- monoclinic BaMo2O2(P2O7)2 [P2_1/c, #14]: derived from the RPA on the spins' coupling (on r²SCAN+U's orbitals) (remark: too small to rank the orders) lead of the best antiparallel order over parallel spins by the RPA 1 meV per magnetic atom
- monoclinic vanadium(III) oxyfluoride [P2/m, #10]: derived from the RPA on the spins' coupling (on r²SCAN+U's orbitals) lead of the best antiparallel order over parallel spins by the RPA 64 meV per magnetic atom
- monoclinic Re(NH3)2O(OH)2·2H2O [C2, #5]: derived from the RPA on the spins' coupling (on r²SCAN+U's orbitals) lead of the best antiparallel order over parallel spins by the RPA 569 meV per magnetic atom
- trigonal Fe2Ge2O3Cl8 [P-3, #147]: derived from the RPA on the spins' coupling (on r²SCAN+U's orbitals) lead of the best antiparallel order over parallel spins by the RPA 399 meV per magnetic atom
- La2NiMnO6 [P21/c]: derived from the RPA on the spins' coupling (on r²SCAN+U's orbitals) lead of the best antiparallel order over parallel spins by the RPA -23 meV per magnetic atom
- trigonal FeMoCl6 [P-31m, #162]: derived from the RPA on the spins' coupling (on r²SCAN+U's orbitals) lead of the best antiparallel order over parallel spins by the RPA 128 meV per magnetic atom
- rhombohedral chromia [R32, #155]: derived from the RPA on the spins' coupling (on r²SCAN+U's orbitals) lead of the best antiparallel order over parallel spins by the RPA 86 meV per magnetic atom
- orthorhombic lanthanum cuprate: derived from the RPA on the spins' coupling (on r²SCAN+U's orbitals) lead of the best antiparallel order over parallel spins by the RPA 196 meV per magnetic atom
- tetragonal AgMn2AlTe4 [I-4, #82]: derived from the RPA on the spins' coupling (on r²SCAN+U's orbitals) lead of the best antiparallel order over parallel spins by the RPA 30 meV per magnetic atom
- NiAs-type vanadium monotelluride: derived from the RPA on the spins' coupling (on r²SCAN+U's orbitals) lead of the best antiparallel order over parallel spins by the RPA 194 meV per magnetic atom
- orthorhombic LaNdMn2As2Te2 [Pmm2, #25]: derived from the RPA on the spins' coupling (on r²SCAN+U's orbitals) lead of the best antiparallel order over parallel spins by the RPA 267 meV per magnetic atom
- rhombohedral Al4Mo6O15 [R-3c, #167]: derived from the RPA on the spins' coupling (on r²SCAN+U's orbitals) lead of the best antiparallel order over parallel spins by the RPA 793 meV per magnetic atom